Computed values

r2SCAN+rVV10 run on AlMe2Cl adsorbed on hydroxylated monoclinic HfO2(-111), with 2.3 terminal OH, 2.3 bridging OH and 2.3 H2O per nm², coverage 0.76 per nm², intact (remark: a bond of the surface opens) finished: surface distortion energy = 0.98 eV, E(adsorbate in adsorbed geometry) − E(relaxed free adsorbate) = 0.78 eV, interaction energy of the deformed adsorbate and surface = -4.02 eV, ΔE_c,nl on adsorption (nonlocal dispersion term) = -0.39 eV
r2SCAN+rVV10 run on CpH adsorbed on hydroxylated α-Al2O3(0001), with 15.3 bridging OH per nm², coverage 0.73 per nm², intact finished: surface distortion energy = 0.02 eV, E(adsorbate in adsorbed geometry) − E(relaxed free adsorbate) = 0.00 eV, interaction energy of the deformed adsorbate and surface = -0.56 eV, ΔE_c,nl on adsorption (nonlocal dispersion term) = -0.29 eV
r2SCAN+rVV10 run on atomic O adsorbed on α-cristobalite SiO2(101) with 4.9 Si-CH3 per nm², coverage 0.61 per nm² (remark: at best metastable, as a reacted form is lower in r2SCAN+rVV10) finished: surface distortion energy = 0.02 eV, interaction energy of the deformed adsorbate and surface = -0.23 eV, ΔE_c,nl on adsorption (nonlocal dispersion term) = -0.09 eV, change in zero-point energy upon adsorption = 0.02 eV, highest harmonic vibrational frequency of the adsorbate = 115 cm-1
r2SCAN+rVV10 run on AlMe2Cl adsorbate on Si(100)-(2×1) with every dimer atom carrying one H, coverage 0.85 per nm², intact finished: surface distortion energy = 0.06 eV, E(adsorbate in adsorbed geometry) − E(relaxed free adsorbate) = 0.09 eV, interaction energy of the deformed adsorbate and surface = -0.73 eV, ΔE_c,nl on adsorption (nonlocal dispersion term) = -0.30 eV
r2SCAN+rVV10 run on SiMe3(OH) adsorbed on TiN(111), with a full layer of NH in the places of the next N, coverage 1.08 per nm², intact (remark: an idealized termination) finished: surface distortion energy = 0.06 eV, E(adsorbate in adsorbed geometry) − E(relaxed free adsorbate) = 0.01 eV, interaction energy of the deformed adsorbate and surface = -0.72 eV, ΔE_c,nl on adsorption (nonlocal dispersion term) = -0.35 eV